We ran PBEsol on HSE06 geometries on a B atom occupying a Si lattice site in 3C-carborundum (No. 216) (3C polytype, charge 0, spin 1/2, about C3v symmetry, nucleus: C with 1 B at 1.65 Å and 3 Si at 1.91 Å, 3.12 Å from the atom with the most spin, mean of 3 alike) and found that its ¹³C isotropic hyperfine parameter a_iso is 6.04 MHz, its axial component b of the carbon-13 hyperfine tensor (A∥ = a + 2b) is 3.99 MHz and its spin-up minus spin-down electron count in the atom's Voronoi cell is 0.036 electrons.